Crystal  Space group  System  Method  Remark  Result
gadolinium copper zinc oxide Gd$_{7}$Cu$_{16}$ZnO$_{32}$  P1  -  r2SCAN+U  the magnetic order is undecided  net magnetic moment μ 0.1 μ_B/atom
Y-Ru-Ir compound Y$_{2}$RuIr  Fm$\bar{3}$m  species: CH4 N2 O2  DFT-r2SCAN  -  energy release (−ΔE) on reactive uptake of CH$_{4}$ 2.60 eV per molecule; CH$_{4}$ mass uptake (step 1) 0.70 %; energy release (−ΔE) on reactive uptake of N$_{2}$ 6.55 eV per molecule; N$_{2}$ mass uptake (step 1) 0.6 %; energy release (−ΔE) on reactive uptake of O$_{2}$ 12.05 eV per molecule; O$_{2}$ mass uptake (step 1) 0.8 %